Computed values

Compound, Case, Method, Remark, H − H(separated reactants) at 298 K [kJ mol⁻¹]
the reactant complex of the gas-phase oxidative addition Cu(acac) + SiH2Cl2 → Cu(SiH2Cl)(acac)Cl, singlet; acac: acetylacetonate, PW6B95-D3(BJ)//ωB97X-D3(BJ), not checked against measurements, -70.7